crystal & symmetry & theory & remark & maximum zone-center phonon frequency (no LO-TO splitting) [1/cm] \\
\hline
Hf2Ti6SiGe3 & No. 5 & PET-OMat-S (machine-learned potential) & without LO-TO splitting & 364 \\
lanthanum lutetium oxide (LaLuO3) & No. 156 & SevenNet-0 (machine-learned potential) & without LO-TO splitting & 515 \\
Na6PO5Br & No. 216 & MACE-MPA-0 (machine-learned potential) & without LO-TO splitting & 941 \\
RhNi3Ag2 & No. 38 & PET-OMat-S (machine-learned potential) & without LO-TO splitting & 231 \\
YInCO & No. 186 & SevenNet-l3i5 (machine-learned potential) & without LO-TO splitting & 455 \\
Cs3ErV2O8 & P-3m1 & PET-OMat-S (machine-learned potential) & without LO-TO splitting & 891 \\
BaSn3S4 & No. 65 & PBEsol & without LO-TO splitting & 255 \\
potassium nickel trichloride (KNiCl3) & No. 221 & SevenNet-l3i5 (machine-learned potential) & not the ground state; without LO-TO splitting & 185 \\